* Ag4BrCl3 (space group Pm-3m): DFT (PBE) static dielectric constant κ 18.0
* trigonal SnTi₂Sr₂BaO₉ (space group No. 156): MACE-MPA-0 (machine-learned potential) modulus of rigidity (Hill average) 95.30 GPa, Hill-averaged Young's modulus 238.2 GPa, maximum zone-centre vibrational frequency of the computational cell 761.5 cm^-1, Poisson's ratio (Voigt–Reuss–Hill average) 0.250, polycrystalline longitudinal sound velocity 7.075 km/s, aggregate shear-wave velocity VS 4.085 km/s
* ruthenarsenite (RuAs), (001) surface, 9.5 Å film: DFT (r2SCAN) E_surf 1.53 J m⁻²
* hexagonal Na₆SbBi (space group No. 187), (112̄0) surface, 5.4 Å film: DFT (PBEsol) average nearest-neighbor distance ⟨dNN⟩ 3.066 Å, slab thickness between the outermost nuclei 3.312 Å, minimum nearest-neighbour distance 2.983 Å
* tetragonal WGeSi (space group No. 107), (100) surface, 6.5 Å film: DFT (PBEsol) average nearest-neighbor distance ⟨dNN⟩ 2.576 Å, slab thickness between the outermost nuclei 5.121 Å, minimum nearest-neighbour distance 2.525 Å
* InAlAs2 (space group P3m1), (11-20) surface, 6.2 Å film: DFT (r2SCAN) valence band maximum below the vacuum level 5.54 eV
* orthorhombic ordered Mg₀.₅Zn₀.₅O (space group No. 65), neutral interstitial Li (Liᵢ), 32-atom cell: DFT (PBE) largest atomic shift in the host crystal 0.306 Å
* orthorhombic PtTiSi (space group No. 62): optB88-vdW (remark: doubtful: it includes the strain energy of another functional's geometry) formation enthalpy -0.93 eV/atom